{"formula": "beta-silicon nitride", "case": "point defect Tc_Si, spin-polarized, total moment 0 μB at charge state -3 and 1 μB at charge state -4, not the lowest-energy structure but a metastable one at charge state -4", "xc": "HISS", "remark": "one charge is never the lowest (negative U); an unsure charge correction; this method missed its lab check", "(4-/3-) level relative to the valence band maximum [eV]": 6.32, "(4-/3-) level's depth below the conduction band minimum [eV]": 0.31}
{"formula": "bare 2×2-reconstructed Si(111) containing adatoms and rest atoms, following iodine adsorption to 2.6 × 10¹⁴ cm⁻²", "case": "reaction I(g) → I(surface), 1.53 nm² supercell", "xc": "HSE06//r²SCAN+rVV10", "remark": "r2SCAN+rVV10 missed its lab check on metals; a rebuilt layer, which a real surface needn't reach", "mean energy of reaction for building up this coverage from zero [eV]": -2.97}